DFT results

HSE06-D3(BJ)//r2SCAN+rVV10 gives the reaction O-H* + HfCl4 → O-HfCl3* + HCl at a full inhibitor layer of methanethiol (bound by MeSH + OH* → CH3S* + H2O; 3.3 per nm²), less one molecule per cell, on amorphous HfO2 with 6.7×10¹⁴ OH/cm² (lateral cell area: 1.19 nm²) (remark: not checked against measurements; from a constrained structure, not a true saddle; one patch of a glass that a learned potential made) an ETS relative to the separated reactants of -0.82 eV and a transition-state energy difference between the inhibited and uninhibited surfaces (inhibited − uninhibited, each at its best site) of 0.95 eV.
rev-vdW-DF2//r2SCAN+rVV10 predicts that the reaction [C2H6N]* + Ru(acac)2(CO)2 → [C2H6N]Ru(acac)2(CO)* + CO (Ru(acac)2(CO)2 = bis(acetylacetonato)dicarbonylruthenium) at a full inhibitor layer of bis(dimethylamino)dimethylsilane (bound by SiMe2(NMe2)2 → SiC4H12N* + C2H6N*; 1.1 per nm²) on clean (100)-oriented TiN surface (lateral cell area: 1.78 nm²) (remark: not checked against measurements; a structure isn't fully relaxed; from a constrained structure, not a true saddle; the true top may be higher) has an ETS relative to the separated reactants of 1.72 eV and a reaction barrier from the adsorbed state of 2.55 eV.
optB88-vdW//r2SCAN+rVV10 predicts that the reaction ZrCp(NMe2)3 → C11H22N3Zr* + H* (by C-H scission; ZrCp(NMe2)3 = (cyclopentadienyl)tris(dimethylamido)zirconium) at a full inhibitor layer of (dimethylamino)trimethylsilane (bound by SiMe3(NMe2) → SiC5H14N* + ½ H2; 2.0 per nm²), less one molecule per cell, on clean W(110) (lateral cell area: 1.48 nm²) (remark: not checked against measurements; an unconfirmed saddle) has an ETS relative to the separated reactants of -1.33 eV, a reaction barrier from the adsorbed state of 0.46 eV and a transition-state energy difference between the inhibited and uninhibited surfaces (inhibited − uninhibited, each at its best site) of 1.48 eV.
optB88-vdW//r2SCAN+rVV10 predicts that the reaction TiI4 → TiI3* + I* at a full inhibitor layer of butanethiol (bound by BuSH → C4H9S* + ½ H2; 5.7 per nm²) on clean Ru(0001) (lateral cell area: 1.57 nm²) (remark: not checked against measurements; its electronic state is in doubt; the inhibitors move aside, over an unknown barrier; the top may be a constrained point on the way into the layer) has an ETS relative to the separated reactants of 3.52 eV.
optB88-vdW//r2SCAN+rVV10 gives the reaction [C4H9S]* + Ru(EtCp)2 → EtCp* + [C4H9S]Ru(EtCp) (Ru(EtCp)2 = bis(ethylcyclopentadienyl)ruthenium) at a full inhibitor layer of butanethiol (bound by BuSH + OH* → C4H9S* + H2O; 5.8 per nm²), less one molecule per cell, on hydroxylated hexagonal La2O3(0001) slab with a surface OH concentration of 10.0 nm⁻² (lateral cell area: 1.20 nm²) (remark: not checked against measurements; from a constrained structure, not a true saddle; other bonds change too; the slab has a lower form; the surface has many forms, and lower ones may exist) an ETS relative to the separated reactants of 5.38 eV and a reaction barrier from the adsorbed state of 6.46 eV.
rev-vdW-DF2//r2SCAN+rVV10 predicts that the reaction HfCp(OMe)3 → Hf(C5H5)(OMe)2* + OMe* (HfCp(OMe)3 = (cyclopentadienyl)trimethoxohafnium) at a full inhibitor layer of acetic acid (bound by AcOH → C2H3O2* + ½ H2; 6.7 per nm²), less one molecule per cell, on bare Cu(111) (1.48 nm² cell) (remark: not checked against measurements; the inhibitors move aside, over an unknown barrier) has an ETS relative to the separated reactants of 0.56 eV, a reaction barrier from the adsorbed state of 1.19 eV, a transition-state energy difference between the inhibited and uninhibited surfaces (inhibited − uninhibited, each at its best site) of 0.73 eV and a reaction energy to the adsorbed products, relative to the separated reactants of -0.53 eV.
HSE06-D3(BJ)//r2SCAN+rVV10 predicts that the reaction O-[C5H10F3Si]* + HfCl4 → O-HfCl3* + [C5H10F3Si]Cl at a full inhibitor layer of (dimethylamino)dimethyl(3,3,3-trifluoropropyl)silane (bound by SiMe2(C2H4CF3)(NMe2) + H* → SiC5H10F3* + C2H7N; 2.1 per nm²) on amorphous SiO2 with 4.1×10¹⁴ OH/cm² (lateral cell area: 1.45 nm²) (remark: not checked against measurements; one patch of a glass that a learned potential made; the slab has a lower form) has an ETS relative to the separated reactants of 1.41 eV, a reaction barrier from the adsorbed state of 2.03 eV, a reaction energy to the adsorbed products, relative to the separated reactants of -0.18 eV and a reaction energy between isolated reactants and isolated products of 0.48 eV.